{"compound": "rock-salt zirconium nitride", "system": "(110) surface plane, 9.7 Å slab", "method": "HSE06", "remark": "doubtful: it includes the strain energy of another functional's geometry", "surface energy [J/m2]": 2.75}
{"compound": "β-vanadium pentoxide", "system": "substitutional potassium impurity at the vanadium site (9-fold site), 1 of 8 replaced", "method": "rVV10", "net spin moment of the cell [μB]": 1.996, "largest spin moment on one atom [μB]": 0.617}